Calculated properties

According to PET-OMAD-S (machine-learned potential), the neutral point defect $\mathrm{Si_{Ge}}$ (next to 3 Ge and 1 Si) in rhombohedral ordered Ge$_{0.75}$Si$_{0.25}$ [R3m] (germanium-rich, 28 atoms/cell) has a formation energy of -0.03 eV.

At the DFT (PBEsol) level, tetragonal ordered Hf$_{0.75}$Ti$_{0.25}$O$_2$ [I$\bar{4}$2m] shows a density of 9.126 g/cm³, a mean distance to the nearest neighbour of 1.979 Å, a lattice constant a of 5.007 Å, a lattice constant c of 10.33 Å, a mean distance from Hf to its 4 nearest neighbours of 2.090 Å and a mean distance from Ti to its 4 nearest neighbours of 1.858 Å.

According to DFT-LDA, a (110)-oriented orthorhombic B$_2$CoNi$_3$ surface [Fmm2] (film thickness 7.3 Å) has a calculated band gap of 0.00 eV.

According to DFT (PBEsol), the (100) face of tetragonal tungsten digermanide (WGe$_2$) [I4/mmm] (film thickness 6.7 Å) has a density of states within about 0.2 eV of the Fermi level of 0.749 states/eV per atom.

According to DFT (PBEsol), the (110) surface of Ti2ZnSn [Pmmm] (9.5 Å film) has a surface energy of 1.39 J/m².

At the MACE-MPA-0 (machine-learned potential) level, the (111) face of vacancy-ordered double perovskite rubidium hexabromostannate(IV) (film thickness 18.4 Å) shows a surface energy of 0.04 J/m².

At the vdW-DF-C09 level, the (100) surface of CaLaAlO4 [I4mm] (7.4 Å film) shows an electron affinity of 1.23 eV.

At the DFT (PBE) level, the (110) surface of zinc-blende BP [F-43m] (8.0 Å film) shows a surface energy of 1.97 J/m².